Simulation summary

The point defect Cr_Zn in wurtzite ZnO (space group No. 186) (charge +2, spin 1, about C3v symmetry, nucleus: Zn with 4 O at 1.94 to 2.11 Å, 3.27 Å from the atom with the most spin, mean of 9 alike) was studied in hybrid DFT (HSE06) (remark: the isotropic part lacks core polarization), where its principal ⁶⁷Zn hyperfine value (smallest in size) equals 2.06 MHz, its principal ⁶⁷Zn hyperfine value (middle in size) equals 2.11 MHz and its principal ⁶⁷Zn hyperfine value (largest in size) equals 2.75 MHz.
Sn_Ga–N_O in ZnGaInO4 (space group No. 10) (Ga and Zn ordered in rows, charge +1, spin 1/2, on the O site with 2 Ga and 2 Zn at a mean 2.03 Å, about C1 symmetry, nucleus: Zn with 4 O at 1.93 to 2.04 Å, 2.52 Å from the atom with the most spin) was studied in hybrid DFT (HSE06) (remark: the isotropic part lacks core polarization), where its principal ⁶⁷Zn hyperfine value (smallest in size) equals -13.8 MHz, its principal ⁶⁷Zn hyperfine value (middle in size) equals -20.2 MHz and its principal ⁶⁷Zn hyperfine value (largest in size) equals -21.5 MHz.